First-principles data

Cu_5 cluster adsorbed on Cu(100) (lowest-energy 3D or upright configuration) was studied in r²SCAN+rVV10, where its shortest Cu-Cu distance within the cluster equals 2.38 Å, its shortest distance to a surface Cu atom equals 2.43 Å, its net Bader charge on the cluster equals -0.02 e, its net Hirshfeld spin moment on the cluster equals 0.0 μB and its adhesion energy against the free cluster frozen in this shape (positive if bound) equals 9.51 eV.
Within r²SCAN+rVV10, Cu_4 on clean rutile TiO$_{2}$(110) (energetically best arrangement flat on the substrate) (remark: depends on the slab's thickness) is found to have a shortest Cu-Cu distance within the cluster of 2.26 Å, a shortest distance to a surface O atom of 1.91 Å, a net Bader charge on the cluster of 0.79 e, a net Hirshfeld spin moment on the cluster of 0.0 μB and an adhesion energy against the free cluster frozen in this shape (positive if bound) of 4.25 eV.
Within r²SCAN+rVV10, Cu_3 on H-terminated Ge(100)-(2×1), one H per dimer atom (energetically best arrangement flat on the substrate) (remark: the flat form isn't level) is found to have a shortest Cu-Cu distance within the cluster of 2.32 Å, a shortest distance to a surface H atom of 1.63 Å, a net Bader charge on the cluster of 0.20 e, a net Hirshfeld spin moment on the cluster of 0.0 μB and an adhesion energy against the free cluster frozen in this shape (positive if bound) of 3.78 eV.
Within r²SCAN+rVV10, a 5-atom Cu cluster on a free monolayer of MoS2, with one top S in 16 missing (lowest flat-lying form) (remark: the flat form isn't level) is found to have a shortest Cu-Cu distance within the cluster of 2.27 Å, a shortest distance to a surface S atom of 2.19 Å, a net Bader charge on the cluster of 0.79 e, a net Hirshfeld spin moment on the cluster of 0.1 μB and an adhesion energy against the free cluster frozen in this shape (positive if bound) of 5.30 eV.